Calculated properties

Ag3GeS4 (space group Pmn21) by r2SCAN meta-GGA → lattice parameter a 7.790 Å, unit-cell edge length b 6.885 Å, c 6.661 Å
ScZr3O (space group Pm-3m), Ti_Sc defect, 1 in 8 by r2SCAN+SOC → electronic DOS in a window of about ±0.4 eV centered on the Fermi energy 0.876 states/eV per atom
ReO3-type TiF3, Hf_Ti defect, 1 in 8 by DFT (PBEsol) → electronic DOS in a window of about ±0.4 eV centered on the Fermi energy 0.523 states/eV per atom, spin polarisation near the Fermi level 94.05 %, net spin magnetic moment per cell 8 μB, largest on-site spin moment 0.913 μB
Bi3Sb2Se2 (space group P-1) by OFR2 → electronic DOS in a window of about ±0.4 eV centered on the Fermi energy 0.318 states/eV per atom
Hf2Ta2CN3 (space group P-3m1), (11-20) surface, 6.1 Å film by r2SCAN meta-GGA → surface energy 2.76 J m-2
Sc2Ru3Sn (space group P-3m1) by r2SCAN meta-GGA → lattice parameter a 4.550 Å, c 5.431 Å
Hf3Te2 (space group I4/mmm), S_Te defect, 5.56% S by r2SCAN+D3(BJ) → lattice parameter a 3.663 Å, c 18.21 Å, ⟨d_NN⟩ (dopant site, 5-fold coordination) 2.631 Å, ΔV_atom/V_atom -0.995 %
Y4ScS4 (space group I4/m), (101) surface, 9.1 Å film by HISS → electronic DOS in a window of about ±0.2 eV centered on the Fermi energy 0.496 states/eV per atom